compound  case  method  remark  result
amorphous In-Ga-Zn-O (In:Ga:Zn = 3:1:2)  In atom (bonded to 5 O at 2.02 to 2.24 Å), no defects, quench #4  HSE06 on r2SCAN geometries  such values missed their lab check, which had only other elements; a learned potential made the glass  quadrupole coupling C_Q of ¹¹⁵In -113 MHz
amorphous oxide of In and Ga in the atomic ratio 2:1  In atom (bonded to 4 O at 2.04 to 2.16 Å), no defects, quench #2  HSE06 on r2SCAN geometries  such values missed their lab check, which had only other elements; a learned potential made the glass  quadrupole coupling C_Q of ¹¹⁵In 282 MHz
reduced-density amorphous InGaZnO4 (ρ = 4.75 g cm⁻³)  In atom (bonded to 5 O; 3.41 Å from the defect) at an O vacancy (charge +2; the missing O was bonded to 2 In and 1 Ga; nearest metals Ga at 1.7 Å, In at 2.5 Å, In at 2.7 Å, Zn at 3.1 Å and In at 3.4 Å)  LAK on r2SCAN geometries  such values missed their lab check, which had only other elements; a learned potential made the glass  quadrupole coupling C_Q of ¹¹⁵In -173 MHz
amorphous In-Ga-Zn-O (In:Ga:Zn = 4:1:1)  In atom (bonded to 6 O; 3.61 Å from the defect) at an O vacancy holding one H (charge +1; as H on metal; the missing O was bonded to 2 In, 1 Ga and 1 Zn; nearest metals In at 2.1 Å, Ga at 2.1 Å, In at 2.2 Å, Zn at 2.4 Å and Zn at 3.4 Å)  HSE06 on r2SCAN geometries  such values missed their lab check, which had only other elements; a learned potential made the glass  quadrupole coupling C_Q of ¹¹⁵In -284 MHz
amorphous In-Ga-Zn oxide (In:Ga:Zn = 2:2:1)  In atom (bonded to 6 O at 2.08 to 2.47 Å), defect-free, quenched sample 1  LAK on r2SCAN geometries  such values missed their lab check, which had only other elements; a learned potential made the glass  quadrupole coupling C_Q of ¹¹⁵In -178 MHz
amorphous In-Ga-Zn oxide (In:Ga:Zn = 5:1:3)  In atom (neighbours O at 2.10, 2.12, 2.13, 2.13 and 2.17 Å; nearest metal Zn at 2.94 Å; 2.32 Å from the defect) at an O vacancy (charge +2; the missing O was bonded to 2 In, 1 Ga and 1 Zn; nearest metals In at 2.3 Å, In at 2.3 Å, Zn at 2.5 Å, Ga at 2.9 Å and In at 3.3 Å)  r²SCAN  such values missed their lab check, which had only other elements; a learned potential made the glass; the structure isn't a minimum in HSE06; includes a lasting rearrangement of the glass  quadrupole coupling C_Q of ¹¹⁵In 259 MHz; field-gradient asymmetry η 0.33
amorphous In-Ga-Zn oxide (In:Ga:Zn = 3:1:1)  In atom (bonded to 5 O; 3.92 Å from the defect) at interstitial H (charge -1; as H on metal; nearest metals In at 1.9 Å, In at 2.1 Å, In at 2.9 Å, In at 3.2 Å and In at 3.7 Å)  r²SCAN  such values missed their lab check, which had only other elements; a learned potential made the glass; usually not the lowest form at this charge; includes a lasting rearrangement of the glass  quadrupole coupling C_Q of ¹¹⁵In -167 MHz; field-gradient asymmetry η 0.83
amorphous In-Ga-Zn oxide (In:Ga:Zn = 10:1:1)  In atom (with a share of the trapped electrons; neighbours O at 2.11, 2.11, 2.14 and 2.33 Å; nearest metal In at 3.01 Å; 2.08 Å from the defect) at an O vacancy (charge 0; the missing O was bonded to 4 In; nearest metals In at 1.9 Å, In at 2.1 Å, In at 2.3 Å, In at 2.3 Å and In at 3.4 Å)  r²SCAN  such values missed their lab check, which had only other elements; a learned potential made the glass  quadrupole coupling C_Q of ¹¹⁵In 199 MHz; field-gradient asymmetry η 0.33
amorphous oxide of In and Zn in the atomic ratio 1:3  In atom (bonded to 5 O; to 6 O without the defect; 3.98 Å from the defect) at interstitial H (charge +1; as a hydroxyl; nearest metals Zn at 2.4 Å, Zn at 2.5 Å, Zn at 2.5 Å, Zn at 2.5 Å and In at 2.6 Å)  HSE06 on r2SCAN geometries  such values missed their lab check, which had only other elements; a learned potential made the glass  quadrupole coupling C_Q of ¹¹⁵In 285 MHz
amorphous oxide of In and Zn in the atomic ratio 2:1  In atom (bonded to 6 O; 3.56 Å from the defect) at an O vacancy (charge 0; the missing O was bonded to 3 In; nearest metals In at 1.6 Å, In at 2.0 Å, In at 2.3 Å, In at 3.6 Å and In at 3.6 Å)  HSE06 on r2SCAN geometries  such values missed their lab check, which had only other elements; a learned potential made the glass; it may ionize in a larger cell  quadrupole coupling C_Q of ¹¹⁵In -341 MHz
amorphous In2O3  In atom (bonded to 5 O; to 6 O without the defect; 2.59 Å from the defect) at an O vacancy (charge +2; the missing O was bonded to 4 In; nearest metals In at 2.3 Å, In at 2.5 Å, In at 2.5 Å, In at 2.6 Å and In at 3.1 Å)  LAK on r2SCAN geometries  such values missed their lab check, which had only other elements; a learned potential made the glass  quadrupole coupling C_Q of ¹¹⁵In 151 MHz
amorphous oxide of In and Zn in the atomic ratio 5:1  In atom (bonded to 4 O; to 5 O without the defect; 2.57 Å from the defect) at an O vacancy (charge 0; the missing O was bonded to 4 In; nearest metals In at 2.1 Å, In at 2.2 Å, In at 2.6 Å, In at 2.7 Å and Zn at 3.3 Å)  r²SCAN  such values missed their lab check, which had only other elements; a learned potential made the glass; the structure isn't a minimum in HSE06  quadrupole coupling C_Q of ¹¹⁵In 354 MHz; field-gradient asymmetry η 0.53